Relaxed structures from a DFT study of an As vacancy near the interface of HfO2 on Ga-terminated GaAs(001)

They can include metastable forms and reference structures, such as a clean host or a free molecule. Learned potentials proposed many of the starting structures, and made any amorphous part.

A periodic cell (As39Ga48H2Hf38O87, charge -1), relaxed in HSE06:
214
Lattice="11.3358 0 0 0 11.3358 0 0.2078 -0.655 27.7449" pbc="T T T"
Ga 8.305 0.372 0.26
Ga 5.505 8.305 0.272
Ga 3.363 10.826 0.281
Ga 11.076 3.054 0.398
Ga 5.911 2.696 0.477
Ga 2.496 5.543 0.487
Ga 0.42 8.184 0.621
Ga 8.722 5.579 0.815
As 7.199 9.772 1.543
As 4.331 1.284 1.696
As 9.971 1.361 1.766
As 4.194 6.87 1.78
As 1.35 4.06 1.94
As 1.691 9.802 1.906
As 7.169 4.155 1.975
As 10.172 7.03 2.064
Ga 5.79 11.157 3.087
Ga 0.172 0.002 3.233
Ga 2.907 2.645 3.248
Ga 8.618 8.538 3.183
Ga 8.618 2.702 3.305
Ga 5.686 5.6 3.256
Ga 2.899 8.227 3.396
Ga 0.14 5.545 3.489
As 7.197 1.215 4.584
As 4.333 4.108 4.637
As 7.132 7.086 4.556
As 4.326 9.828 4.595
As 10.095 9.854 4.617
As 9.946 4.15 4.749
As 1.415 1.499 4.812
As 1.632 6.756 4.972
Ga 2.884 -0.071 6.011
Ga 8.651 -0.101 6.039
Ga 5.814 2.682 5.969
Ga 8.484 5.634 6.003
Ga 5.743 8.451 6.03
Ga 0.125 8.363 6.066
Ga 11.335 3.153 6.531
Ga 3.039 5.149 6.517
As 4.354 1.337 7.381
As 9.964 6.972 7.409
As 7.186 9.842 7.422
As 9.992 1.33 7.499
As 7.152 4.154 7.465
As 4.406 6.991 7.475
As 1.509 9.826 7.479
Ga 3.049 3.174 8.419
Ga 11.34 5.163 8.438
Ga 5.734 -0.088 8.832
Ga 8.595 8.427 8.835
Ga 0.13 -0.028 8.903
Ga 8.552 2.703 8.916
Ga 5.816 5.638 8.93
Ga 2.9 8.332 8.87
As 1.668 1.568 10.021
As 1.412 6.71 10.022
As 4.334 9.829 10.245
As 9.977 9.839 10.246
As 7.138 1.27 10.306
As 4.371 4.175 10.258
As 9.995 4.168 10.264
As 7.218 7.078 10.326
Ga 11.368 8.229 11.437
Ga 2.946 0.04 11.55
Ga 0.229 2.796 11.557
Ga 2.865 5.523 11.642
Ga 5.76 2.742 11.673
Ga 8.625 5.633 11.689
Ga 5.756 8.484 11.73
Ga 8.508 -0.178 11.761
As 1.505 9.703 12.71
As 10.132 1.343 12.863
As 4.313 6.992 12.993
As 4.358 1.388 13.14
As 7.184 4.228 13.094
As 9.995 7.025 13.14
As 1.518 4.126 13.217
As 7.063 9.809 13.333
Ga 11.187 10.844 14.019
Ga 8.633 2.642 14.219
Ga 2.777 8.327 14.307
Ga 5.568 5.501 14.449
Ga 0.294 5.848 14.484
Ga 6.013 0.354 14.644
Ga 3.26 3.011 14.617
Ga 8.706 8.502 14.673
O 7.597 1.295 14.887
O 9.826 9.953 14.93
O 1.65 7.014 15.053
O 4.291 4.409 15.296
H 3.332 9.298 15.384
O 0.582 -0.137 15.696
O 9.062 2.981 16.029
O 3.121 2.041 16.145
O 5.942 6.105 16.165
O 11.102 5.456 16.251
O 8.238 7.803 16.363
O 5.828 0.855 16.452
O 10.928 8.139 16.488
O 5.512 9.116 16.837
Hf 10.488 10.198 16.925
Hf 1.661 0.933 16.991
Hf 7.833 1.469 16.989
O 0.778 2.785 17.122
Hf 1.438 7.04 17.115
O 3.323 -0.207 17.156
O 8.77 -0.174 17.177
Hf 4.238 5.266 17.244
O 3.498 7.281 17.168
Hf 10.416 3.842 17.269
Hf 6.415 7.569 17.487
O 2.214 5.16 17.62
O 1.721 8.994 17.799
Hf 4.553 1.382 17.935
Hf 9.746 7.34 17.875
Hf 3.817 9.341 17.877
O 11.38 0.297 18.163
O 4.081 3.481 18.247
O 9.277 5.321 18.303
O 6.552 1.957 18.619
O 9.166 2.345 18.558
O 5.356 6.06 18.708
O 10.311 9.17 18.723
Hf 1.997 3.56 18.835
O 0.223 6.956 18.845
O 2.486 1.543 18.931
O 7.927 7.792 18.902
O 4.904 -0.188 19.161
O 11.269 3.855 19.184
O 5.021 8.442 19.368
Hf 0.884 8.954 19.663
Hf 10.604 1.141 19.833
O 2.54 7.31 20.081
O 2.715 10.064 20.071
Hf 9.624 4.701 20.189
Hf 7.669 2.117 20.281
O 8.851 0.451 20.422
Hf 4.519 6.742 20.539
O 2.286 4.575 20.587
O 0.225 10.739 20.671
O 7.715 4.105 20.844
Hf 7.92 8.036 20.847
Hf 4.866 9.978 20.8
O 0.795 1.863 21.06
O 9.739 2.749 21.075
O 9.259 6.524 21.115
Hf 2.28 0.404 21.182
O 5.029 4.742 21.321
O 6.778 9.69 21.264
O 6.449 6.782 21.355
O 11.147 5.083 21.545
Hf 1.447 6.38 21.509
O 0.453 8.171 21.522
O 9.247 9.376 21.633
O 6.761 1.159 21.784
O 3.468 2.16 21.757
O 4.391 8.329 21.965
O 4.152 -0.084 22.154
Hf 8.07 -0.385 22.258
Hf 3.392 4.051 22.25
Hf 6.676 4.943 22.443
O 3.223 6.205 22.448
Hf 11.262 3.127 22.452
Hf 11.062 9.841 22.637
O 1.612 10.727 22.785
Hf 10.027 6.305 23.108
O 9.884 0.155 23.184
O 1.628 3.887 23.236
Hf 4.683 1.444 23.438
O 7.968 6.247 23.353
O 0.674 6.427 23.543
O 6.341 3.021 23.596
O 9.911 4.24 23.558
O 10.104 8.319 23.753
Hf 4.13 7.638 23.863
O 0.323 1.972 24.029
O 5.57 5.606 24.074
O 7.583 10.267 24.05
O 3.888 3.395 24.222
O 2.965 1.088 24.546
O 4.328 9.761 24.451
O 6.003 7.976 24.593
O 2.279 8.29 24.557
O 11.492 10.222 24.803
Hf 2.393 10.368 24.76
O 5.872 0.706 24.89
Hf 1.901 2.922 25.103
Hf 10.543 0.709 25.157
O 3.335 6.13 25.24
O 9.127 2.155 25.313
O 9.617 6.278 25.296
Hf 7.38 6.52 25.304
Hf 6.147 9.838 25.307
Hf 7.111 2.344 25.363
Hf 1.386 6.563 25.445
O 7.756 4.387 25.535
Hf 9.837 4.242 25.59
O 0.603 4.569 25.593
Hf 4.734 4.696 25.718
Hf 9.896 8.786 25.654
O 7.976 8.351 26.106
O 0.509 1.794 26.465
O 9.547 10.673 26.468
O 11.412 7.914 26.593
O 5.718 3.07 26.67
O 3.072 3.884 26.672
O 5.851 6.224 26.72
O 2.47 10.557 26.678
O 7.316 0.953 27.246
O 5.076 9.248 27.203
H 8.278 5.915 27.518
O 1.77 6.316 27.539
O 10.04 3.725 27.588

A periodic cell (As39Ga48H2Hf38O87, charge -1), relaxed in HSE06:
214
Lattice="11.3358 0 0 0 11.3358 0 0.2078 -0.655 27.7449" pbc="T T T"
Ga 8.322 0.354 0.254
Ga 5.525 8.291 0.263
Ga 3.38 10.818 0.252
Ga 11.091 3.032 0.391
Ga 5.958 2.681 0.483
Ga 2.526 5.504 0.479
Ga 0.432 8.112 0.607
Ga 8.734 5.549 0.817
As 7.224 9.746 1.537
As 4.367 1.266 1.669
As 9.972 1.349 1.764
As 4.231 6.835 1.763
As 1.714 9.739 1.826
As 1.364 4.037 1.933
As 7.228 4.116 2.012
As 10.186 6.982 2.075
Ga 5.825 11.149 3.07
Ga 0.161 11.216 3.095
Ga 2.943 2.625 3.199
Ga 8.624 8.488 3.184
Ga 5.716 5.564 3.254
Ga 2.925 8.214 3.343
Ga 8.704 2.702 3.385
Ga 0.152 5.5 3.507
As 7.191 1.227 4.588
As 1.482 1.268 4.603
As 4.304 4.125 4.625
As 7.199 7.006 4.586
As 4.393 9.761 4.552
As 10.077 9.847 4.594
As 10.132 4.04 4.896
As 1.63 6.807 4.921
Ga 2.954 11.187 5.947
Ga 8.62 -0.117 6.033
Ga 5.761 2.682 5.958
Ga 8.552 5.518 6.04
Ga 0.153 8.411 6.039
Ga 5.792 8.412 6.022
Ga 0.357 2.662 6.403
Ga 3.005 5.291 6.472
As 4.215 1.412 7.345
As 9.915 7.071 7.385
As 7.112 9.897 7.425
As 9.978 1.273 7.482
As 7.099 4.156 7.466
As 4.419 7.035 7.484
As 1.497 9.871 7.471
Ga 2.452 3.175 7.934
Ga 5.655 0.026 8.816
Ga 8.551 2.723 8.834
Ga 2.945 8.449 8.835
Ga 8.495 8.487 8.856
Ga 0.083 -0.036 8.954
Ga 5.71 5.59 8.969
Ga 11.134 5.84 9.042
As 1.637 1.562 10.017
As 4.156 4.074 10.092
As 1.537 6.95 10.241
As 7.117 1.344 10.281
As 9.967 4.16 10.299
As 7.162 7.058 10.317
As 9.919 9.847 10.279
As 4.335 9.899 10.269
Ga 2.916 0.09 11.569
Ga 0.25 2.789 11.58
Ga 5.661 2.827 11.586
Ga 11.329 8.357 11.577
Ga 2.937 5.468 11.678
Ga 8.573 5.656 11.723
Ga 5.743 8.505 11.728
Ga 8.45 -0.128 11.755
As 1.497 9.796 12.796
As 10.075 1.393 12.86
As 4.306 7.022 13.009
As 4.358 1.434 13.126
As 7.12 4.242 13.081
As 1.505 4.142 13.238
As 9.961 7.039 13.173
As 7.036 9.837 13.334
Ga 11.135 10.919 14.042
Ga 8.583 2.681 14.227
Ga 2.761 8.345 14.33
Ga 5.555 5.535 14.463
Ga 0.277 5.862 14.499
Ga 5.993 0.389 14.638
Ga 3.256 3.025 14.626
Ga 8.673 8.532 14.689
O 7.592 1.299 14.894
O 9.803 9.976 14.942
O 1.637 7.025 15.061
O 4.277 4.433 15.301
H 3.338 9.295 15.415
O 0.54 -0.095 15.714
O 9.029 3.01 16.036
O 3.111 2.055 16.153
O 5.939 6.117 16.182
O 11.087 5.469 16.264
O 5.812 0.88 16.45
O 8.223 7.827 16.378
O 10.917 8.152 16.493
O 5.502 9.129 16.845
Hf 10.472 10.208 16.938
Hf 1.651 0.946 16.999
Hf 7.819 1.48 16.996
O 0.764 2.793 17.124
Hf 1.432 7.047 17.123
O 3.312 -0.198 17.154
O 8.756 -0.162 17.193
O 3.492 7.285 17.179
Hf 10.401 3.848 17.275
Hf 4.232 5.274 17.251
Hf 6.4 7.583 17.508
O 2.205 5.165 17.62
O 1.713 9.001 17.801
Hf 4.542 1.39 17.94
Hf 9.738 7.345 17.879
Hf 3.807 9.355 17.884
O 11.376 0.3 18.178
O 4.074 3.486 18.252
O 9.271 5.327 18.312
O 6.542 1.957 18.63
O 9.157 2.352 18.565
O 5.353 6.058 18.718
O 10.302 9.174 18.733
Hf 1.99 3.566 18.835
O 0.218 6.963 18.849
O 2.48 1.549 18.934
O 7.924 7.795 18.913
O 4.895 -0.191 19.158
O 11.264 3.86 19.187
O 5.026 8.44 19.366
Hf 0.877 8.957 19.666
Hf 10.6 1.138 19.845
O 2.542 7.31 20.08
O 2.714 10.063 20.066
Hf 9.625 4.699 20.195
Hf 7.663 2.115 20.287
O 8.842 0.451 20.428
Hf 4.521 6.739 20.542
O 2.286 4.576 20.584
O 0.221 10.738 20.676
O 7.717 4.101 20.845
Hf 4.871 9.973 20.8
Hf 7.923 8.032 20.858
O 0.798 1.861 21.06
O 9.74 2.745 21.082
O 9.264 6.522 21.117
Hf 2.285 0.403 21.179
O 5.036 4.736 21.32
O 6.78 9.688 21.273
O 6.449 6.78 21.362
O 11.153 5.08 21.547
Hf 1.453 6.379 21.508
O 0.455 8.168 21.523
O 9.248 9.375 21.639
O 3.481 2.156 21.739
O 6.75 1.155 21.794
O 4.393 8.328 21.965
O 4.153 -0.089 22.15
Hf 3.397 4.044 22.241
Hf 8.075 -0.387 22.264
Hf 6.681 4.939 22.444
O 3.232 6.2 22.444
Hf 11.268 3.122 22.456
Hf 11.066 9.835 22.64
O 1.617 10.72 22.778
Hf 10.037 6.297 23.108
O 9.893 0.152 23.183
O 1.64 3.876 23.233
O 7.979 6.241 23.349
Hf 4.708 1.444 23.419
O 0.686 6.421 23.539
O 6.36 3.022 23.597
O 9.917 4.232 23.556
O 10.11 8.309 23.752
Hf 4.149 7.626 23.863
O 0.334 1.959 24.026
O 5.58 5.606 24.07
O 7.602 10.267 24.059
O 3.907 3.386 24.208
O 4.345 9.753 24.442
O 2.981 1.082 24.524
O 6.024 7.974 24.588
O 2.301 8.277 24.559
Hf 2.412 10.36 24.741
O 11.505 10.207 24.797
O 5.882 0.704 24.88
Hf 1.919 2.901 25.094
Hf 10.558 0.696 25.157
O 3.355 6.112 25.236
O 9.143 2.144 25.312
O 9.629 6.267 25.295
Hf 7.396 6.513 25.3
Hf 6.158 9.835 25.305
Hf 7.128 2.335 25.362
Hf 1.406 6.54 25.437
O 7.769 4.379 25.53
Hf 9.851 4.231 25.588
O 0.616 4.55 25.583
Hf 4.755 4.679 25.711
Hf 9.916 8.767 25.656
O 7.997 8.337 26.109
O 0.527 1.775 26.46
O 9.573 10.654 26.471
O 11.429 7.878 26.586
O 5.751 3.065 26.683
O 3.097 3.853 26.659
O 5.868 6.213 26.71
O 2.49 10.573 26.655
O 7.334 0.929 27.23
O 5.094 9.235 27.191
H 8.287 5.886 27.526
O 1.786 6.26 27.522
O 10.056 3.704 27.583

A periodic cell (As39Ga48H2Hf38O87, charge -2, net moment 1 μB), relaxed in HSE06:
214
Lattice="11.3358 0 0 0 11.3358 0 0.2078 -0.655 27.7449" pbc="T T T"
Ga 8.319 0.349 0.257
Ga 5.527 8.293 0.271
Ga 3.383 10.822 0.253
Ga 11.092 3.022 0.399
Ga 5.952 2.672 0.48
Ga 2.533 5.505 0.486
Ga 0.433 8.107 0.609
Ga 8.74 5.544 0.816
As 7.223 9.745 1.546
As 4.369 1.262 1.675
As 9.966 1.338 1.767
As 4.238 6.838 1.77
As 1.717 9.74 1.813
As 1.369 4.032 1.93
As 7.222 4.113 1.996
As 10.181 6.985 2.072
Ga 5.824 11.146 3.093
Ga 0.158 11.195 3.102
Ga 2.944 2.625 3.215
Ga 8.62 8.485 3.203
Ga 5.731 5.561 3.262
Ga 2.934 8.238 3.344
Ga 8.675 2.69 3.381
Ga 0.153 5.498 3.5
As 1.493 1.236 4.592
As 7.177 1.226 4.614
As 4.329 4.115 4.623
As 7.207 7 4.605
As 4.393 9.771 4.578
As 10.077 9.835 4.611
As 10.095 4.05 4.859
As 1.621 6.837 4.89
Ga 2.978 -0.123 6.01
Ga 8.611 -0.131 6.049
Ga 5.735 2.663 6.022
Ga 5.795 8.408 6.042
Ga 8.584 5.544 6.088
Ga 0.127 8.382 6.082
Ga 0.268 2.624 6.298
Ga 3.017 5.352 6.394
As 4.139 1.49 7.431
As 7.143 9.858 7.449
As 9.969 1.262 7.494
As 7.117 4.152 7.479
As 4.42 7.028 7.504
As 10.038 6.951 7.474
As 1.504 9.853 7.482
Ga 2.073 3.476 7.854
Ga 5.645 0.037 8.791
Ga 0.197 5.44 8.825
Ga 8.582 2.742 8.877
Ga 2.927 8.418 8.881
Ga 8.569 8.418 8.851
Ga 0.108 -0.032 8.964
Ga 5.713 5.567 8.989
As 1.638 1.601 10.006
As 4.141 4.073 10.108
As 7.112 1.345 10.275
As 10.001 4.195 10.296
As 1.508 6.93 10.259
As 7.17 7.059 10.318
As 9.929 9.844 10.277
As 4.339 9.906 10.262
Ga 2.911 0.106 11.549
Ga 0.222 2.786 11.576
Ga 5.668 2.847 11.584
Ga 11.342 8.349 11.567
Ga 8.452 -0.126 11.739
Ga 2.952 5.507 11.68
Ga 8.597 5.654 11.703
Ga 5.748 8.512 11.722
As 1.504 9.803 12.794
As 10.073 1.382 12.871
As 4.325 7.037 13.036
As 4.361 1.443 13.123
As 7.138 4.252 13.084
As 1.512 4.142 13.234
As 9.966 7.04 13.175
As 7.043 9.843 13.331
Ga 11.139 10.914 14.04
Ga 8.588 2.685 14.224
Ga 2.763 8.358 14.332
Ga 5.569 5.53 14.465
Ga 0.287 5.856 14.489
Ga 5.993 0.394 14.628
Ga 3.254 3.029 14.624
Ga 8.677 8.529 14.678
O 7.586 1.315 14.906
O 9.805 9.974 14.953
O 1.64 7.028 15.065
O 4.287 4.43 15.313
H 3.309 9.29 15.456
O 0.541 -0.096 15.722
O 9.037 3.009 16.045
O 3.116 2.06 16.165
O 5.953 6.105 16.194
O 11.093 5.478 16.274
O 8.232 7.827 16.382
O 5.813 0.874 16.455
O 10.926 8.155 16.501
O 5.513 9.121 16.838
Hf 10.471 10.21 16.936
Hf 1.653 0.946 16.999
Hf 7.818 1.484 16.994
O 0.765 2.794 17.13
Hf 1.434 7.042 17.117
O 3.311 -0.198 17.163
O 8.758 -0.155 17.203
O 3.498 7.277 17.182
Hf 10.405 3.855 17.272
Hf 4.238 5.27 17.252
Hf 6.414 7.576 17.502
O 2.209 5.162 17.622
O 1.719 8.994 17.805
Hf 4.543 1.392 17.936
Hf 9.745 7.345 17.877
Hf 3.813 9.344 17.863
O 11.379 0.301 18.183
O 4.077 3.487 18.263
O 9.27 5.327 18.315
O 6.541 1.966 18.631
O 9.155 2.356 18.579
O 5.359 6.058 18.724
O 10.304 9.174 18.736
Hf 1.992 3.565 18.834
O 2.478 1.547 18.942
O 0.221 6.962 18.856
O 7.929 7.791 18.917
O 4.902 -0.182 19.162
O 11.265 3.86 19.19
O 5.02 8.443 19.362
Hf 0.878 8.956 19.663
Hf 10.599 1.141 19.844
O 2.547 7.307 20.083
O 2.714 10.064 20.07
Hf 9.626 4.695 20.195
Hf 7.663 2.116 20.285
O 8.843 0.451 20.431
Hf 4.523 6.74 20.539
O 2.285 4.575 20.587
O 0.219 10.738 20.677
O 7.716 4.101 20.846
Hf 4.868 9.975 20.792
Hf 7.925 8.03 20.858
O 0.796 1.861 21.063
O 9.74 2.745 21.09
O 9.265 6.518 21.121
Hf 2.287 0.406 21.173
O 5.037 4.737 21.322
O 6.779 9.687 21.269
O 6.451 6.781 21.364
O 11.153 5.079 21.549
Hf 1.453 6.38 21.506
O 0.458 8.17 21.524
O 9.248 9.374 21.639
O 3.485 2.159 21.736
O 6.748 1.152 21.794
O 4.396 8.328 21.965
O 4.153 -0.089 22.147
Hf 3.397 4.046 22.242
Hf 8.073 -0.389 22.264
Hf 6.683 4.939 22.446
O 3.231 6.2 22.445
Hf 11.269 3.121 22.458
Hf 11.068 9.837 22.638
O 1.617 10.724 22.776
Hf 10.039 6.295 23.11
O 9.891 0.15 23.186
O 1.642 3.873 23.235
Hf 4.713 1.446 23.412
O 7.98 6.24 23.352
O 0.687 6.42 23.539
O 6.363 3.021 23.593
O 9.918 4.231 23.56
O 10.112 8.309 23.751
Hf 4.151 7.625 23.861
O 0.334 1.957 24.027
O 5.58 5.604 24.07
O 7.601 10.263 24.058
O 3.911 3.387 24.206
O 4.348 9.752 24.437
O 2.984 1.084 24.518
O 6.024 7.972 24.592
O 2.303 8.277 24.558
Hf 2.415 10.361 24.737
O 11.51 10.207 24.797
O 5.882 0.703 24.874
Hf 1.922 2.899 25.096
Hf 10.56 0.694 25.161
O 3.357 6.112 25.235
O 9.144 2.142 25.313
O 9.633 6.265 25.294
Hf 7.398 6.511 25.305
Hf 6.157 9.834 25.307
Hf 7.129 2.331 25.363
Hf 1.409 6.538 25.439
O 7.77 4.374 25.526
Hf 9.852 4.23 25.593
O 0.617 4.548 25.581
Hf 4.756 4.679 25.713
Hf 9.921 8.765 25.655
O 8.003 8.334 26.107
O 0.529 1.77 26.461
O 9.573 10.651 26.468
O 11.435 7.877 26.582
O 2.501 10.58 26.647
O 5.749 3.06 26.677
O 3.098 3.854 26.657
O 5.87 6.211 26.71
O 7.331 0.923 27.221
O 5.097 9.234 27.185
H 8.298 5.871 27.508
O 1.785 6.253 27.52
O 10.063 3.698 27.581

A periodic cell (As39Ga48H2Hf38O87, charge -2, net moment 1 μB), relaxed in HSE06:
214
Lattice="11.3358 0 0 0 11.3358 0 0.2078 -0.655 27.7449" pbc="T T T"
Ga 8.32 0.369 0.267
Ga 5.52 8.294 0.283
Ga 3.38 10.811 0.273
Ga 11.086 3.04 0.406
Ga 5.944 2.689 0.49
Ga 2.509 5.512 0.492
Ga 0.433 8.138 0.62
Ga 8.733 5.569 0.821
As 7.219 9.76 1.545
As 4.357 1.269 1.677
As 9.982 1.35 1.774
As 4.215 6.839 1.774
As 1.362 4.038 1.946
As 1.718 9.753 1.862
As 7.212 4.134 2.001
As 10.182 7.008 2.078
Ga 5.813 11.154 3.089
Ga 0.211 -0.053 3.18
Ga 2.923 2.601 3.242
Ga 8.626 8.519 3.202
Ga 5.707 5.574 3.264
Ga 8.688 2.713 3.369
Ga 2.916 8.207 3.384
Ga 0.135 5.507 3.514
As 7.208 1.225 4.587
As 4.32 4.106 4.628
As 7.161 7.05 4.574
As 4.361 9.792 4.576
As 10.098 9.863 4.608
As 1.425 1.411 4.736
As 10.059 4.088 4.87
As 1.619 6.774 4.959
Ga 2.898 -0.105 5.963
Ga 5.803 2.689 5.97
Ga 8.539 5.606 6.027
Ga 5.77 8.44 6.037
Ga 8.661 -0.082 6.052
Ga 0.109 8.375 6.076
Ga 3.012 5.203 6.499
Ga 0.279 3.1 6.674
As 4.314 1.345 7.351
As 9.946 7.015 7.44
As 7.166 9.875 7.423
As 10.007 1.357 7.486
As 7.142 4.162 7.468
As 4.398 7.018 7.477
As 1.501 9.843 7.476
Ga 2.866 3.177 8.249
Ga 0.069 5.273 8.495
Ga 5.705 -0.045 8.82
Ga 8.554 8.453 8.839
Ga 0.09 -0.025 8.905
Ga 8.569 2.728 8.905
Ga 5.772 5.626 8.93
Ga 2.89 8.366 8.876
As 1.63 1.569 10.02
As 1.404 6.797 10.092
As 4.263 4.15 10.178
As 7.119 1.309 10.293
As 9.984 4.22 10.266
As 7.184 7.079 10.323
As 9.943 9.85 10.264
As 4.321 9.864 10.251
Ga 0.197 2.82 11.544
Ga 11.347 8.278 11.481
Ga 2.918 0.067 11.55
Ga 5.7 2.78 11.625
Ga 2.856 5.532 11.634
Ga 8.597 5.642 11.694
Ga 5.735 8.499 11.721
Ga 8.474 -0.147 11.751
As 1.485 9.749 12.745
As 10.096 1.374 12.863
As 4.295 7.007 12.994
As 4.343 1.415 13.133
As 7.136 4.244 13.083
As 1.498 4.136 13.218
As 9.965 7.037 13.155
As 7.039 9.827 13.33
Ga 11.15 10.882 14.023
Ga 8.596 2.671 14.215
Ga 2.756 8.342 14.306
Ga 5.544 5.517 14.448
Ga 0.275 5.857 14.482
Ga 5.996 0.376 14.63
Ga 3.24 3.023 14.616
Ga 8.681 8.517 14.67
O 7.585 1.307 14.894
O 9.802 9.968 14.941
O 1.635 7.02 15.057
O 4.269 4.423 15.304
H 3.32 9.28 15.413
O 0.552 -0.117 15.705
O 9.036 3.002 16.034
O 3.107 2.052 16.151
O 5.932 6.11 16.171
O 11.086 5.47 16.262
O 5.812 0.869 16.449
O 8.227 7.816 16.372
O 10.92 8.15 16.492
O 5.505 9.118 16.839
Hf 10.47 10.205 16.926
Hf 1.649 0.938 16.99
Hf 7.817 1.479 16.988
O 0.761 2.788 17.123
Hf 1.429 7.042 17.111
O 3.311 -0.204 17.155
O 8.756 -0.161 17.189
Hf 4.229 5.269 17.245
O 3.49 7.279 17.178
Hf 10.401 3.849 17.268
Hf 6.408 7.571 17.491
O 2.202 5.16 17.617
O 1.714 8.994 17.801
Hf 4.54 1.386 17.932
Hf 9.739 7.342 17.873
Hf 3.808 9.343 17.872
O 11.373 0.298 18.17
O 4.072 3.483 18.25
O 9.267 5.324 18.31
O 6.539 1.96 18.624
O 9.155 2.351 18.567
O 5.354 6.056 18.713
O 10.3 9.171 18.727
Hf 1.987 3.562 18.831
O 0.216 6.96 18.846
O 2.476 1.545 18.931
O 7.922 7.788 18.909
O 4.894 -0.189 19.158
O 11.261 3.858 19.185
O 5.014 8.439 19.365
Hf 0.874 8.952 19.661
Hf 10.599 1.138 19.837
O 2.539 7.305 20.082
O 2.709 10.061 20.07
Hf 9.621 4.696 20.192
Hf 7.663 2.113 20.28
O 8.844 0.448 20.424
Hf 4.519 6.737 20.539
O 2.283 4.571 20.584
O 0.217 10.736 20.673
O 7.713 4.099 20.846
Hf 4.864 9.973 20.796
Hf 7.918 8.028 20.853
O 0.793 1.859 21.059
O 9.737 2.744 21.081
O 9.258 6.518 21.119
Hf 2.279 0.401 21.181
O 5.032 4.734 21.322
O 6.776 9.686 21.262
O 6.447 6.777 21.361
O 11.148 5.078 21.545
Hf 1.448 6.376 21.509
O 0.452 8.167 21.521
O 9.244 9.37 21.637
O 3.473 2.154 21.746
O 6.752 1.152 21.787
O 4.391 8.325 21.964
O 4.151 -0.09 22.151
Hf 3.392 4.043 22.245
Hf 8.07 -0.39 22.261
Hf 6.676 4.933 22.45
O 3.226 6.198 22.445
Hf 11.263 3.121 22.456
Hf 11.062 9.836 22.64
O 1.612 10.72 22.78
Hf 10.031 6.296 23.112
O 9.885 0.147 23.185
O 1.633 3.877 23.233
Hf 4.698 1.442 23.429
O 7.971 6.236 23.354
O 0.679 6.421 23.54
O 6.351 3.014 23.596
O 9.914 4.231 23.558
O 10.107 8.311 23.754
Hf 4.139 7.626 23.863
O 0.328 1.958 24.024
O 5.571 5.598 24.073
O 7.585 10.263 24.05
O 3.898 3.385 24.213
O 4.338 9.75 24.444
O 2.974 1.08 24.532
O 6.014 7.967 24.589
O 2.29 8.279 24.556
O 11.502 10.213 24.8
Hf 2.405 10.359 24.753
O 5.874 0.701 24.886
Hf 1.91 2.907 25.1
Hf 10.553 0.7 25.164
O 3.344 6.118 25.236
O 9.136 2.146 25.309
O 9.626 6.266 25.294
Hf 7.39 6.51 25.309
Hf 6.151 9.826 25.31
Hf 7.119 2.332 25.372
Hf 1.395 6.545 25.445
O 7.763 4.376 25.529
Hf 9.844 4.231 25.595
O 0.609 4.554 25.581
Hf 4.743 4.686 25.722
Hf 9.911 8.774 25.659
O 7.991 8.34 26.1
O 0.518 1.783 26.461
O 9.561 10.661 26.468
O 11.424 7.891 26.588
O 5.734 3.067 26.678
O 3.081 3.863 26.661
O 5.861 6.213 26.714
O 2.492 10.558 26.664
O 7.334 0.948 27.232
O 5.092 9.23 27.19
H 8.291 5.895 27.509
O 1.773 6.271 27.525
O 10.053 3.716 27.584
